Computed values

non-crystalline In–Ga–Zn oxide with [In]:[Ga]:[Zn] = 2:3:1, O atom (neighbours Ga at 1.98 Å (which has 4 O), In at 2.16 Å (6 O), In at 2.33 Å (5 O), In at 2.56 Å (6 O); 2.78 Å from the defect) at interstitial H (charge -1; as H on metal; nearest metals Ga at 1.7 Å, In at 2.2 Å, Ga at 2.8 Å, Zn at 2.9 Å and In at 3.0 Å) by HSE06 on r²SCAN geometries (remark: such values missed their lab check; a learned potential made the glass; usually not the lowest form at this charge; includes a lasting rearrangement of the glass) => ¹⁷O C_Q 3.13 MHz, quadrupolar asymmetry 0.59
amorphous gallium-zinc oxide (5:1 Ga:Zn), O atom (bonded to 3 Ga; 3.44 Å from the defect) at interstitial H (charge -1; as a hydroxyl; nearest metals Ga at 2.4 Å, Zn at 2.5 Å, Zn at 2.5 Å, Ga at 2.6 Å and Ga at 2.7 Å) by DFT-r2SCAN (remark: such values missed their lab check; a learned potential made the glass; metals trap two of the electrons; includes a lasting rearrangement of the glass) => ¹⁷O C_Q 5.06 MHz, quadrupolar asymmetry 0.53
amorphous indium-gallium oxide (1:1 In:Ga), O atom (bonded to 3 In; 3.19 Å from the defect) at an O vacancy with one H 3.2 Å away (charge -1; as H on metal; the missing O was bonded to 1 In and 2 Ga; the metals nearest to the vacant site are In at 1.7 Å, Ga at 1.7 Å, Ga at 2.2 Å, Ga at 2.6 Å and Ga at 3.5 Å) by DFT-r2SCAN (remark: such values missed their lab check; a learned potential made the glass; metals trap two of the electrons, and in HSE06 such forms are almost never as stable as charge +1; includes a lasting rearrangement of the glass) => ¹⁷O C_Q 5.69 MHz, quadrupolar asymmetry 0.55
amorphous Ga2O3, O atom (bonded to 3 Ga; 3.79 Å from the defect) at an O vacancy holding one H (charge +1; as H on metal; the missing O was bonded to 3 Ga; nearest metals Ga at 1.6 Å, Ga at 2.8 Å, Ga at 3.0 Å, Ga at 3.1 Å and Ga at 3.3 Å) by DFT-r2SCAN (remark: such values missed their lab check; a learned potential made the glass) => ¹⁷O C_Q 3.81 MHz, quadrupolar asymmetry 0.64
amorphous indium-gallium oxide (1:2 In:Ga), O atom (bonded to 2 In and 2 Ga; 3.95 Å from the defect) at an O vacancy (charge 0; the missing O was bonded to 2 In and 2 Ga; nearest metals In at 1.8 Å, Ga at 2.1 Å, Ga at 2.1 Å, In at 2.6 Å and Ga at 3.3 Å) by HSE06 on r²SCAN geometries (remark: such values missed their lab check; a learned potential made the glass) => ¹⁷O C_Q -1.70 MHz
non-crystalline In–Ga–Zn oxide with [In]:[Ga]:[Zn] = 3:2:1, O atom (bonded to 3 In and 1 Ga; 2.59 Å from the defect) at interstitial H (charge -1; as a hydroxyl; nearest metals In at 2.6 Å, Ga at 2.6 Å, In at 2.6 Å, In at 2.6 Å and Ga at 2.9 Å) by DFT-r2SCAN (remark: such values missed their lab check; a learned potential made the glass; it may ionize in a larger cell; metals trap two of the electrons, and in HSE06 such forms are almost never as stable as charge +1) => ¹⁷O C_Q -2.91 MHz, quadrupolar asymmetry 0.30
amorphous In-Ga oxide (In:Ga = 2:1), O atom (bonded to 3 In and 1 Ga; to 2 In and 1 Ga without the defect; 2.51 Å from the defect) at interstitial H (charge -1; as H on metal; nearest metals In at 1.8 Å, In at 2.3 Å, Ga at 2.5 Å, In at 3.2 Å and Ga at 3.5 Å) by HSE06 on r²SCAN geometries (remark: such values missed their lab check; a learned potential made the glass; usually not the lowest form at this charge) => ¹⁷O C_Q 5.21 MHz
non-crystalline In–Ga–Zn oxide with [In]:[Ga]:[Zn] = 1:4:1, O atom (bonded to 1 In, 1 Ga and 1 Zn; 3.35 Å from the defect) at interstitial H (charge -1; as a hydroxyl; nearest metals Ga at 2.4 Å, Ga at 2.4 Å, Ga at 2.5 Å, In at 2.6 Å and Ga at 2.8 Å) by LAK on r²SCAN geometries (remark: such values missed their lab check; a learned potential made the glass; metals trap two of the electrons, and in HSE06 such forms are almost never as stable as charge +1; includes a lasting rearrangement of the glass) => ¹⁷O C_Q 3.08 MHz
amorphous indium-zinc oxide (1:5 In:Zn), O atom (bonded to 4 Zn; 2.88 Å from the defect) at an O vacancy with one H 2.3 Å away (charge -1; as H on metal; the missing O was bonded to 1 In and 4 Zn; the metals nearest to the vacant site are Zn at 1.5 Å, Zn at 1.7 Å, Zn at 2.0 Å, Zn at 2.4 Å and In at 2.4 Å) by DFT-r2SCAN (remark: such values missed their lab check; a learned potential made the glass; it may ionize in a larger cell; metals trap two of the electrons, and in HSE06 such forms are almost never as stable as charge +1) => ¹⁷O C_Q 2.36 MHz, quadrupolar asymmetry 0.53
amorphous In-Ga-Zn oxide (In:Ga:Zn = 2:1:2), O atom (bonded to 1 In and 2 Ga; 3.56 Å from the defect) at interstitial H (charge +1; as a hydroxyl; nearest metals Ga at 2.5 Å, Ga at 2.5 Å, Zn at 2.6 Å, In at 2.7 Å and In at 2.7 Å) by HSE06 on r²SCAN geometries (remark: such values missed their lab check; a learned potential made the glass; includes a lasting rearrangement of the glass) => ¹⁷O C_Q 5.68 MHz
amorphous Ga-Zn oxide (Ga:Zn = 1:1), O atom (bonded to 3 Ga and 1 Zn; to 3 Ga without the defect; 2.82 Å from the defect) at interstitial H (charge -1; as H on metal; nearest metals Zn at 1.6 Å, Zn at 2.2 Å, Zn at 2.4 Å, Zn at 2.8 Å and Ga at 2.8 Å) by LAK on r²SCAN geometries (remark: such values missed their lab check; a learned potential made the glass; usually not the lowest form at this charge; includes a lasting rearrangement of the glass) => ¹⁷O C_Q 2.82 MHz
non-crystalline In–Ga–Zn oxide with [In]:[Ga]:[Zn] = 3:1:1, O atom (bonded to 1 In, 1 Ga and 1 Zn at 1.87 to 2.13 Å), melt-quench model no. 7, without defects by LAK on r²SCAN geometries (remark: such values missed their lab check; a learned potential made the glass) => ¹⁷O C_Q 3.96 MHz
non-crystalline In–Ga–Zn oxide with [In]:[Ga]:[Zn] = 1:2:1, O atom (bonded to 2 In and 1 Ga; 2.89 Å from the defect) at interstitial H (charge -1; as a hydroxyl; nearest metals In at 2.7 Å, In at 2.9 Å, Ga at 3.1 Å, Ga at 3.2 Å and In at 3.2 Å) by HSE06 on r²SCAN geometries (remark: such values missed their lab check; a learned potential made the glass; metals trap two of the electrons, and in HSE06 such forms are almost never as stable as charge +1; includes a lasting rearrangement of the glass) => ¹⁷O C_Q 5.82 MHz
amorphous indium-zinc oxide (1:1 In:Zn), O atom (bonded to 1 In and 3 Zn; 3.37 Å from the defect) at interstitial H (charge +1; as a hydroxyl; nearest metals Zn at 2.5 Å, In at 2.6 Å, In at 2.6 Å, In at 2.7 Å and In at 3.1 Å) by LAK on r²SCAN geometries (remark: such values missed their lab check; a learned potential made the glass; includes a lasting rearrangement of the glass) => ¹⁷O C_Q 2.09 MHz
amorphous In-Zn oxide (In:Zn = 2:1), O atom (bonded to 1 In and 3 Zn; 3.06 Å from the defect) at interstitial H (charge -1; as H on metal; nearest metals Zn at 1.6 Å, Zn at 1.8 Å, Zn at 2.9 Å, In at 2.9 Å and In at 3.1 Å) by LAK on r²SCAN geometries (remark: such values missed their lab check; a learned potential made the glass; usually not the lowest form at this charge; the sign means little, as η is near 1) => ¹⁷O C_Q -2.39 MHz
non-crystalline In–Ga–Zn oxide with [In]:[Ga]:[Zn] = 3:1:2, O atom (bonded to 2 In and 2 Zn; 3.62 Å from the defect) at an O vacancy (charge +2; the missing O was bonded to 3 In; nearest metals In at 2.5 Å, In at 2.6 Å, In at 3.0 Å, Zn at 3.2 Å and Zn at 3.4 Å) by DFT-r2SCAN (remark: such values missed their lab check; a learned potential made the glass) => ¹⁷O C_Q -2.36 MHz, quadrupolar asymmetry 0.38